DFT results

With HSE06, we obtain for F substituting for N paired with Fe substituting for Ga in wurtzite GaN (charge +2, spin 5/2, about Cs symmetry, nucleus: N with 1 Fe at 1.92 Å and 3 Ga at 1.95 to 1.97 Å, 1.92 Å from the atom with the most spin) a ¹⁴N HFC principal value Aii (lowest in magnitude) of 3.63 MHz, a ¹⁴N principal hyperfine coupling constant (middle by magnitude) of 3.71 MHz, an A(¹⁴N) principal value (largest in magnitude) of 6.48 MHz and a core contribution to A_iso(¹⁴N) of -1.83 MHz.